First-principles data

Within r2SCAN meta-GGA, AsHgLiO4 (space group Cmcm) is found to have a ΔE_f of -1.33 eV/atom.
Cd3O5Si (space group P4/nmm) was studied in HSE06 hybrid DFT, where its theoretical E_gap equals 2.54 eV.
Within r2SCAN meta-GGA, N2TaTi3(112) (space group Cmcm) is found to have a γ_surf of 2.66 J m⁻².
Within r2SCAN+U, a neutral vacant vanadium site (Va_V) in O13V6 (space group C2/m) (V-rich) is found to have an E_form of 6.15 eV.
Within r2SCAN+rVV10 with the RPA's correction, a neutral N vacancy in BaBe2N2 (space group I4/mcm) is found to have a nitrogen vacancy energy E_vac with the random-phase approximation (RPA) correction of 3.93 eV.
Within r2SCAN+rVV10, Bi2In2Te5 (space group P-3m1) is found to have a net spin moment of 0.00 μB/atom.
A nickel interstitial (Ni_i) in S2Sn (space group Fd-3m) was studied in r2SCAN, against HSE06's band edges, where its donor ionization energy equals 0.33 eV and its deepest defect transition level, from the nearer of the VBM and CBM equals 0.92 eV.
Within r2SCAN meta-GGA, Al2N3Ti5 (space group R-3m) is found to have a ΔE_f of -1.42 eV/atom.
La3NiPt (space group R3) was studied in r2SCAN meta-GGA, where its net spin moment equals 0.00 μB/atom.
Ni20Al3B6 (space group Fm-3m) was studied in r2SCAN meta-GGA, where its bulk modulus B_0 equals 239 GPa.
Ba3PdAs2 (space group Pnma) (temperature: 300) was studied in Boltzmann equation in PET-MAD, on a structure that the potential relaxed and DFT didn't, where its κ_C/(κ_P + κ_C) at 300 K (phonon BTE, ML potential) equals 27.17 %, its MLIP-BTE ratio of four-phonon to total scattering for heat-conducting modes at T = 300 K equals 10.9 %, its MLIP-BTE mean free path Λ_50 at 50% thermal conductivity accumulation at 300 K equals 11.9 nm, its BTE-calculated a-axis lattice thermal conductivity κ_L at T = 300 K using a machine learning potential (MLP) equals 0.53 W/m·K, its MLIP-BTE κ_l ∥ b at 300 K equals 0.69 W/m·K and its lattice thermal conductivity κ_L in the c direction at 300 K from the phonon BTE with a machine learning interatomic potential equals 0.54 W/m·K.
Ge32NSe31 (space group Pm-3m) was studied in r2SCAN meta-GGA, where its atomic volume equals 21.8 Å^3/atom.
Within r2SCAN meta-GGA, CaCo16Ge8Ti7 (space group Fm-3m) is found to have a rigidity modulus of 93 GPa and a Young modulus of 238 GPa.
Within r2SCAN meta-GGA, Co5Ga2Mn (space group I4/mmm) is found to have an atomic volume of 11.6 Å^3/atom.
GeO5SnSr (space group C2/c) was studied in r2SCAN meta-GGA, where its elongation of the equilibrium crystal shape equals 1.04, its degree of flatness of the equilibrium particle shape equals 1.85, its surface area fraction of the dominant form on the equilibrium crystal shape equals 40 %, its area-weighted mean surface energy from the Wulff construction equals 1.11 J m⁻², its nanoparticle formation energy (size 5 nm) equals -2.168 eV/atom and its Wadell sphericity of the Wulff polyhedron equals 0.87.
Within r2SCANh, O16SnTi5Zn4 (space group P1) (ISPIN = 1) is found to have a ΔE_f of -2.62 eV/atom.
Within r2SCAN meta-GGA, Pd2Tl(100) (space group Pnma) is found to have an E_vac − E_F of 4.25 eV.
Dy2Mn12P7(10-10) (space group P-6) was studied in RPBE, where its hydrogen adsorption energy calculated with the RPBE functional equals -0.96 eV.
Within r2SCAN+rVV10, LaGeSb (space group Cmcm) is found to have a rigidity modulus of 43 GPa and a Young modulus of 108 GPa.
In5Ni3Y2 (space group Cmc21) was studied in r2SCAN meta-GGA, where its net spin moment equals 0.00 μB/atom.
Within G0W0@r2SCAN, Ca3Sn2O7 (space group Cmc21) (start: r²SCAN) is found to have a smallest direct energy gap from single-shot GW with r²SCAN orbitals and eigenvalues of 5.13 eV and an energy of the minimum direct gap above E_g in r²SCAN-based G₀W₀ of 0.06 eV.
Al35N36W (space group Cm) was studied in r2SCAN meta-GGA, where its net spin moment equals 0.00 μB/atom.
K2Mo3O10 (space group C2/c) was studied in r2SCAN meta-GGA, where its net spin moment equals 0.00 μB/atom.
Fe4Pd5 (space group I4/mmm) was studied in r2SCAN meta-GGA, where its net spin moment equals 1.60 μB/atom.
Within r2SCAN meta-GGA, TeZr5(001) (space group C2/m) is found to have a γ_surf of 1.03 J m⁻².
Within RPBE, chalcopyrite GeSb2Zn(110) (remark: on (110), nearest to Ge and Zn) is found to have an E_a(N2(g) dissociative adsorption, RPBE) of 3.99 eV, a RPBE energy of N2 fragments coadsorbed on neighboring sites of 2.80 eV and a RPBE energy of the N2 dissociation transition state relative to the gas-phase molecule and clean surface of 3.987 eV.
Within r2SCAN meta-GGA, Cu2Y(011) (space group Imma) is found to have an adsorption energy of H2O calculated with the r²SCAN functional of -0.95 eV, an adsorption energy of NH3 calculated with the r²SCAN functional of -1.02 eV and a H2O adsorption energy minus NH3 adsorption energy with the r2SCAN meta-GGA functional of 0.077 eV.
Cu2DyGe2 (space group I4/mmm) was studied in r2SCAN meta-GGA, where its ΔE_f equals -0.56 eV/atom.
Within r2SCAN+rVV10, ZrSn2F8 (space group P-1) is found to have a theoretical E_gap of 4.12 eV.
CsErSe3Zn(011) (space group Cmcm) was studied in r2SCAN meta-GGA, where its γ_surf equals 0.39 J m⁻².
Within r2SCAN meta-GGA, GePd5 (space group C2/m) is found to have a ΔE_f of -0.31 eV/atom.
O16Sr2Zr7 (space group R-3) was studied in DD-r2SCANH with spin-orbit coupling, where its theoretical E_gap equals 6.54 eV.